According to MACE-MPA-0 (machine-learned potential), tetragonal TiRuSr2O6 (space group P4/mmm) (biaxially strained by +0.8% in the (001) plane) has a volume of 12.6 Å³ per atom. At the LDA level, tetragonal TiZrBa2O6 (space group I4mm) (using the Pb2ZrTiO6 cell parameters) (remark: without LO-TO splitting) shows a highest zone-center phonon of 832 cm⁻¹.